| Crystal | Space group | Case | Theory | Remark | Result |
|---|---|---|---|---|---|
| Ge4SF6 | R3 | - | rVV10 | - | hole mass (harmonic mean over directions) 1.241 m_e; shear modulus (Hill average) 8.12 GPa; Young's modulus (Hill average) 21.56 GPa; elastic constant C11 32.94 GPa; elastic constant C12 16.65 GPa |
| orthorhombic AlY2Si2 | Immm | -1% biaxial strain in the (001) plane | r2SCAN | - | density of states within about 0.2 eV of the Fermi level 0.438 states/eV per atom; energy relative to the unstrained cell 2.391 meV/atom; mean in-plane stress, positive in tension -1.879 GPa |
| NiMoF6 | R-3 | - | LDA | doubtful: it relaxed to a cell whose proportions differ from the given one's by over 8% | elastic constant C44 54.44 GPa; largest spin moment on one atom 1.388 μB; Poisson's ratio (Hill average) 0.308; longitudinal speed of sound in a polycrystal 5.014 km/s; transverse speed of sound in a polycrystal 2.642 km/s; elastic Debye temperature 395.2 K |
| tetragonal Ag3Zr2 | P4/nmm | +1% biaxial strain in the (100) plane | PBEsol | - | calculated band gap 0.00 eV |
| SrCu | Cmcm | - | r2SCAN | - | volume 28.3 Å³ per atom |
| trigonal GaCo2Ge2 | P-3m1 | - | PET-OMat-S (machine-learned potential) | - | shear modulus (Hill average) 53.75 GPa; Young's modulus (Hill average) 142.3 GPa; elastic constant C11 184.4 GPa; elastic constant C12 86.45 GPa; elastic constant C13 100.6 GPa; elastic constant C33 306.1 GPa |
| triclinic Sb3P | P-1 | - | HSE06+D3(BJ) | - | volume 25.8 Å³ per atom |
| hexagonal BeKAs | P-6m2 | on the lattice of KBeP | HSE06 | - | calculated smallest direct gap 1.668 eV |
| LuNi2B2C | I4/mmm | - | SCAN+rVV10 | - | density of states within about 0.2 eV of the Fermi level 0.494 states/eV per atom |
| orthorhombic Cu2V | Cmcm | - | LDA | - | density of states within about 0.2 eV of the Fermi level 0.873 states/eV per atom |
| Ag2B | Pnnm | - | PET-OMat-S (machine-learned potential) | - | shear modulus (Hill average) 15.96 GPa; Young's modulus (Hill average) 45.45 GPa; Poisson's ratio (Hill average) 0.424; longitudinal speed of sound in a polycrystal 3.886 km/s; transverse speed of sound in a polycrystal 1.414 km/s; elastic Debye temperature 190.9 K |
| trigonal PtSnZrS6 | P3m1 | - | HSE06+D3(BJ) | without LO-TO splitting | highest zone-center phonon 384 cm⁻¹ |